{"formula": "(Y, Li) co-doped anatase TiO2 (1 Y_Ti + 1 Li_i in 16 f.u.)", "case": "relaxed to zero stress, lowest-energy configuration sampled, SG P1", "xc": "r2SCAN+rVV10", "remark": "not checked against measurements", "mean yttrium–ligand distance [Å]": 2.169, "min. Y bond length [Å]": 2.127, "effective co-ordination number of yttrium": 5.8, "max. Y displacement from ideal site [Å]": 0.02, "mean titanium–ligand distance [Å]": 1.947, "min. Ti bond length [Å]": 1.808}